DFT results

With r²SCAN+rVV10, we obtain for the TiC/Al0.67Sc0.33N/TiC stack in short circuit ((0001)-oriented wurtzite film, C-terminated (111) electrodes) (8 cation planes thick, ordered alloy with zigzag chains of the rarer cation, rock-salt TiC strained to fit the film, single domain, at the interface that the polarization points away from) (remark: not checked against measurements; the electrode is strained by up to 7.1%; an electrode reconstructed; an interface reacted) an areal density of N(film)–C(electrode) contacts of 3.6 per nm², a shortest contact distance between film N and electrode C atoms of 1.41 Å, an avg. contact length, film N to electrode C of 1.41 Å, an areal density of N(film)–Ti(electrode) contacts of 10.9 per nm², a shortest contact distance between film N and electrode Ti atoms of 1.99 Å and an avg. contact length, film N to electrode Ti of 2.01 Å.
With r²SCAN+rVV10, we obtain for a shorted capacitor of wurtzite Al0.67Sc0.33N (0001) between C-ended TaC(111) electrodes (8 cation planes thick, ordered alloy with zigzag chains of the rarer cation, rock-salt TaC strained to fit the film, abrupt single-domain model, at the interface that the polarization points away from) (remark: not checked against measurements) an areal density of N(film)–C(electrode) contacts of 10.9 per nm², a shortest contact distance between film N and electrode C atoms of 1.44 Å, an avg. contact length, film N to electrode C of 1.45 Å, an areal density of Sc(film)–C(electrode) contacts of 10.9 per nm², a shortest contact distance between film Sc and electrode C atoms of 2.34 Å and an avg. contact length, film Sc to electrode C of 2.34 Å.
With r²SCAN+rVV10, we obtain for a shorted capacitor of wurtzite GaN (0001) between C-ended TiC(111) electrodes (8 cation planes thick, rock-salt TiC strained to fit the film, single domain, at the interface that the polarization points away from) (remark: not checked against measurements; an interface reacted) an areal density of N(film)–C(electrode) contacts of 11.4 per nm², a shortest contact distance between film N and electrode C atoms of 1.33 Å, an avg. contact length, film N to electrode C of 1.33 Å, an areal density of Ga(film)–C(electrode) contacts of 34.2 per nm², a shortest contact distance between film Ga and electrode C atoms of 2.03 Å and an avg. contact length, film Ga to electrode C of 2.04 Å.
Calculations on the TaC/GaN/TaC stack in short circuit ((0001)-oriented wurtzite film, C-terminated (111) electrodes) (8 cation planes thick, rock-salt TaC strained to fit the film, single domain, at the interface that the polarization points away from) with r²SCAN+rVV10 (remark: not checked against measurements; an interface reacted) yield an areal density of N(film)–C(electrode) contacts of 11.4 per nm², a shortest contact distance between film N and electrode C atoms of 1.39 Å, an avg. contact length, film N to electrode C of 1.39 Å, an areal density of Ga(film)–C(electrode) contacts of 34.2 per nm², a shortest contact distance between film Ga and electrode C atoms of 2.01 Å and an avg. contact length, film Ga to electrode C of 2.01 Å.